Computed values

## bare W(110), reaction CHO2* → CHO* + O* at a full inhibitor layer of HCOOH (bound by HCOOH → CHO2* + ½ H2; 7.4 per nm²), 1.48 nm² cell
r2SCAN+rVV10 results
remark: this method missed its lab check on layers' densities and losses; a higher saddle may lie on the way
activation energy: 1.70 eV

## cubic yttria in Ia-3, cubic, substitutional Pt on the Y site, Wyckoff position 24d, coordinated by 6 O at an average distance of 2.28 Å
HSE06 hybrid DFT results
remark: spin-orbit coupling matters here, and is left out; less sure for a partly filled d or f shell; a charge may not be stable; the carriers may be the host's own; the host's gap may be too narrow
(+2/+3) defect level above the top of the valence band: 0.09 eV
(+2/+3) defect level below the bottom of the conduction band: 5.56 eV

## V_O in TiN(001)/a-Ta<sub>2</sub>O<sub>5</sub>/TiN(001) with 5.2×10¹⁴ cm⁻² extra O, site in the amorphous Ta<sub>2</sub>O<sub>5</sub> film with 2 Ta bonds, 4.4 Å from the electrode's outermost plane at interface 1, 8.6×10¹³ cm⁻²
r2SCAN meta-GGA results
remark: one site in one model; includes another atom's leaving its site; includes a wider rearrangement of the stack; not checked against measurements
E<sub>form</sub> (E<sub>F</sub> = electrode Fermi level, μ referenced to molecular O<sub>2</sub>): 4.16 eV
ΔE for O scavenging from this site into an inner N site of the electrode, displaced N towards or into the interface (negative if favourable): 4.32 eV
oxygen scavenging energy of this site, with the O filling an existing N vacancy of the electrode (negative = favorable): -0.56 eV
E(O moved to nearer interface) − E(O at this site): 2.66 eV

## BHF<sub>2</sub> on the (110) surface of molybdenum
rev-vdW-DF2 results
remark: this method missed its lab check on binding energies
harmonic Gibbs free energy of adsorption at 10 Pa and 200 °C: 0.06 eV
harmonic Gibbs free energy of adsorption at 10 Pa and 300 °C: 0.32 eV
harmonic Gibbs free energy of adsorption at 10 Pa and 400 °C: 0.57 eV

## gas-phase reaction Ni(MeCp)2 + NH3 → Ni(MeCp)(NH2) + MeCpH
r2SCAN-D4//PBE0-D3(BJ) results
remark: not checked against measurements
ΔH(298 K) of reaction: 124.2 kJ mol⁻¹

## polar orthorhombic (Pca21) HfO2 with Y on 6.25% of the cation sites and F on 3.12% of the anion sites, stress-free, one quasi-random Hf30Y2O62F2 cell, single domain, axis 1 the long one and 3 along the polarization as counted from fluorite
r2SCAN meta-GGA results
remark: not checked against measurements
elastic modulus C11: 370 GPa
elastic modulus C22: 402 GPa
elastic modulus C33: 397 GPa
elastic modulus C23: 131 GPa
elastic modulus C13: 107 GPa
elastic modulus C12: 142 GPa

## amorphous InGaZnO_x (In/Ga/Zn molar ratio 2/3/1), O atom (bonded to 2 In and 1 Ga; 2.63 Å from the defect) at an O vacancy holding one H (charge -1; as H on metal; the missing O was bonded to 2 In, 1 Ga and 1 Zn; nearest metals In at 1.5 Å, In at 1.8 Å, In at 2.6 Å, In at 2.8 Å and Ga at 3.4 Å)
r2SCAN meta-GGA results
remark: not checked against measurements; a learned potential made the glass; metals trap two of the electrons, and in HSE06 such forms are almost never as stable as charge +1; without the cell's charged background, about 0.2 eV higher per unit of positive charge; with the core hole its sign may differ
O 1s binding energy shift in the initial-state approximation, relative to the O mean in the pristine film: 0.08 eV
initial-state O 1s core-level binding energy shift relative to the same atom in the defect-free structure: 0.31 eV

## amorphous SiO<sub>2</sub> surface with an OH density of 4.1 nm⁻², dimethylbis(methylcyclopentadienyl)hafnium adsorbed on a full inhibitor layer of acetic acid (bound by AcOH + OH* → C2H3O2* + H2O; 3.4 per nm²), less one molecule per cell,, 1.45 nm² supercell, gas pressure 10 Pa
transition-state theory on optB88-vdW//r2SCAN+rVV10 results
remark: not checked against measurements; one patch of a glass that a learned potential made; the slab has a lower form; with estimated vibrations
log10(equilibrium coverage) of the molecularly adsorbed species at 250 °C, as a fraction of sites and with reactions neglected: -5.5

## CH<sub>2</sub>CH* on CH-precovered Ir(111), 7.8 CH nm⁻², cell cross-section 1.03 nm^2
RPBE//rev-vdW-DF2 results
remark: the same calculation in rev-vdW-DF2 missed its lab check on clean surfaces; an adsorbed state may be short-lived
change in adsorption energy relative to the clean surface (positive = weaker binding): 0.57 eV

## cubic diamond (carbon), Mg at an interstitial site, charge state +2, free-carrier scattering neglected, defect concentration 1 × 10²⁰ cm⁻³, T = 300 K, RTA
HSE06 (partly with r2SCAN force constants) + T-matrix and Boltzmann transport results
remark: the same calculation in r2SCAN missed its lab check on dopants that give free carriers; from a small supercell, whose images affect the defect strongly
upper cutoff frequency for 50% of the cumulative phonon thermal conductivity: 4.4 THz
MFP below which phonons contribute 50% of the lattice thermal conductivity: 3300 nm

## melt-quenched amorphous InGaZnO<sub>4</sub> (quench rate 3 K/ps), Ga atom (neighbours O at 1.81, 1.93, 1.97, 1.98 and 2.00 Å; nearest metal Zn at 3.09 Å; 3.71 Å from the defect) at interstitial H (charge +1; as a hydroxyl; nearest metals Zn at 2.4 Å, Zn at 2.5 Å, In at 2.7 Å, Ga at 2.7 Å and Zn at 2.8 Å)
r2SCAN ΔSCF results
remark: not checked against measurements; a learned potential made the glass; includes a lasting rearrangement of the glass; without the cell's charged background, about 0.2 eV higher per unit of positive charge
ΔBE(Ga 2p) relative to the Ga mean in the defect-free film: -0.57 eV

## beta-Si<sub>3</sub>N<sub>4</sub> (0001) surface bearing 6.0 NH<sub>2</sub> and 6.0 NH per nm², etch step (*N)2(*NH)Si(NH2) + HF(g) → (*N)2(*NH)SiF + NH3(g) (HF replacing NH2, with a neighbouring group of the surface as the proton's relay), 1.50 nm^2 surface supercell
rev-vdW-DF2//r2SCAN+rVV10 results
remark: r2SCAN+rVV10 missed its lab check on barriers; a higher saddle may lie on the way; the saddle covers only a later part of the step
activation energy E<sub>a</sub>, referenced to the adsorbed state: 1.57 eV
transition-state energy relative to the separated reactants: 0.84 eV